Computed values

[LAK on r2SCAN geometries] amorphous 4:2:3 indium-gallium-zinc oxide, In atom (bonded to 5 O at 2.05 to 2.24 Å), pristine, quenched model 3 (remark: such values missed their lab check, which had only other elements; a learned potential made the glass): quadrupole coupling constant C_Q of ¹¹⁵In = 230 MHz
[r2SCAN ΔSCF on r2SCAN+rVV10 geometries] (101) surface of α-cristobalite SiO2 with a single-silanol density of 4.9 nm⁻², surface O atom (bonded to Si, and to B of the adsorbate; 0.3 Å below the adsorbate-free surface's top heavy atom) beside the adsorbed product of the step O-BCl2* + NH3 → O-BCl(NH2)* + HCl (earlier: BCl3 binds at O-H and loses Cl as HCl), coverage 0.61 × 10¹⁴ cm⁻² (remark: its lab check passed, but had no case like this; the product may have lower forms): O 1s core-level binding energy (CLBE, from the surface's pre-adsorption vacuum level, aligned to one measured peak) = 538.38 eV, O 1s binding energy shift relative to the substrate peak = 0.41 eV, O 1s core-level shift excluding final-state screening, relative to the same line of the substrate = 0.30 eV, final-state contribution to the O 1s core-level shift relative to the substrate peak = 0.11 eV
[r2SCAN+rVV10] Ca/Ta co-doped zinc-blende AlN (4.17% Ca and 2.08% Ta, as fractions of cation sites), zero stress, one Al45Ca2TaN48 special quasirandom structure (SQS): N effective coordination number = 3.9, mean bond distance of N to its bonded neighbours = 1.899 Å
[RPBE//rev-vdW-DF2] reaction Ti(HN(CH3)2)N* → TiN* + HN(CH3)2* on N/Ti-terminated TiN(100): ETS − EIS, with the adsorbed reactant as initial state = 1.10 eV
[harmonic transition-state theory on optB88-vdW//rev-vdW-DF2] reaction Al(C2H5)(Cp)* → Al(Cp)* + C2H5* on Al/Sc-terminated Al3Sc(111) (remark: the same calculation in rev-vdW-DF2 missed its lab check on barriers): log10 of the forward rate coefficient in s⁻¹ at 200 °C = 5.1, log10 of the forward rate coefficient in s⁻¹ at 300 °C = 6.3, log10 of the forward rate coefficient in s⁻¹ at 400 °C = 7.2, lg(k_rev/s⁻¹) at 300 °C, site-normalised, unit coverages = 7.0
[DFT (r2SCAN)] low-density non-crystalline InGaZnO4 (mass density 5.24 g/cm³), nearest metal to an H on metal at interstitial H (charge -1) (remark: such values missed their lab check; a learned potential made the glass; most sites probably have a lower form): ⁷¹Ga QCC magnitude (C_Q), avg. of 10 sites where the metal is Ga = 25.6 MHz, ⁷¹Ga QCC magnitude (C_Q), min. of 10 sites where the metal is Ga = 7.3 MHz, upper end of the range of unsigned ⁷¹Ga quadrupole couplings C_Q at 10 such gallium sites = 46.4 MHz, 1σ spread in the absolute ⁷¹Ga quadrupole coupling constant C_Q across 10 sites where the atom is Ga = 12.2 MHz, size of the quadrupole coupling C_Q of ⁷¹Ga (mean over the 5 sites where it's bonded to 3 O and 1 H) = 27.2 MHz, size of the quadrupole coupling C_Q of ⁷¹Ga (mean over the 5 sites where it's bonded to 4 O and 1 H) = 24.1 MHz
[r2SCAN molecular dynamics] Si0.5Ge0.5(100)-2×1 passivated with one chlorine atom per dimer atom, one impact of a neutral 25 eV Ar atom, incident along the normal, on a line that passes 0.53 Å from Cl 2.0 Å above the top and 1.22 Å from Ge at the top, slab at 0 K, depths below the host's highest atom, negative above it (remark: one trajectory, not a mean): Ek(slab) after 205.9 fs = 6.49 eV, Ek(slab) after 331.9 fs = 5.65 eV
[harmonic transition-state theory on RPBE//rev-vdW-DF2] the reaction Mo((CH3)3CN)2Cl2* + AlH3* → Mo((CH3)3CN)2Cl* + AlH3Cl* on Mo(110) (remark: a bond is so stretched that an adsorbate may be little more than its pieces; a lower path, on which other bonds change too, may exist; a lower minimum than the products' lies just after the saddle; the barrier may be far too high, as the path may not begin at the reactant's lowest pose): lg(k_rev/s⁻¹) at 300 °C, site-normalised, unit coverages = 3.0
[PBE0-D3(BJ)/SMD//B3LYP-D4] aqueous-phase scission of the Si-C linkage by HF2⁻ in the SiF3-CH3 cluster representing an organosilicate low-κ dielectric, 3 added explicit waters, c(etchant) = 1 mol/L, along the associative path (remark: this method missed its lab check): Gibbs energy ΔG of the post-reactive complex relative to the reactants at infinite separation (25 °C) = -83.4 kJ mol⁻¹
[DD-PBE0 on HSE06 geometries] α-alumina, Zr_Al, charge 0, spin 1/2, about C1 symmetry, nucleus: Al with 6 O at 1.84 to 1.97 Å, 3.57 Å from the atom with the most spin (remark: the sign means little, as η is near 1): ²⁷Al quadrupolar coupling constant = 2.58 MHz
[transition-state theory on CCSD(T)//PBE0-D3(BJ)] gas-phase reaction ZnH(NEt2) → ZnH(NHEt) + C2H4 (remark: not checked against measurements): base-10 logarithm of the high-pressure limiting rate constant (in s⁻¹) at 200 °C = -16.3, base-10 logarithm of the high-pressure limiting rate constant (in s⁻¹) at 300 °C = -11.1, base-10 logarithm of the high-pressure limiting rate constant (in s⁻¹) at 400 °C = -7.3
[hybrid DFT (HSE06)] ZB gallium arsenide, H_i: highest thermodynamically stable charge state = 1 e, q_min (lowest stable charge state) = -1 e
[hybrid DFT (HSE06)] wurtzite AlN co-doped with Zn (33.3% of cation sites) and V (16.7% of cation sites), stress-free, Al24Zn16V8N48 SQS supercell, one configuration, monodomain (remark: the same calculation in r2SCAN+rVV10 missed its lab check): d33 = 6.8 pm/V, d31 = -2.5 pm/V, d15 = -1.1 pm/V, effective d33,f of a film clamped by its substrate, along c = 4.81 pm/V
[rev-vdW-DF2//r2SCAN+rVV10] bare Co(0001), bis(ethylcyclopentadienyl)ruthenium adsorbed on a full inhibitor layer of ethanol (bound by EtOH → C2H5O* + ½ H2; 5.4 per nm²), 1.47 nm² cell (remark: not checked against measurements): molecular adsorption energy (negative if bound) = -0.55 eV
[r2SCAN+rVV10] β-Si3N4(0001) covered with NH2 (6.0 nm⁻²) and NH (6.0 nm⁻²), band of the umbrella of CH3 bonded to C (2 modes per cell) at the reacting site after the step N-H* + Hf(MeCp)2Me(OMe) → N-Hf(MeCp)2(OMe)* + CH4, simulation cell of 1.5 nm² (remark: such values missed their lab check in r2SCAN+rVV10; the product may have lower forms): intensity-weighted average harmonic wavenumber = 1394 1/cm
[PBEsol on r2SCAN+rVV10 geometries] Zr-doped BaTiO3 perovskite (4 Zr replacing Ti per 8 f.u.), unstressed Cc phase, one quasi-random configuration, a ≤ b ≤ c in the pseudocubic frame (remark: not checked against measurements): mean Born dynamical charge of barium in the a direction = 2.76 e, site-averaged b-axis Born effective charge of barium = 2.77 e, average dynamical effective charge of barium in the c direction = 2.77 e, mean Born dynamical charge of titanium in the a direction = 5.86 e, site-averaged b-axis Born effective charge of titanium = 5.72 e, average dynamical effective charge of titanium in the c direction = 5.72 e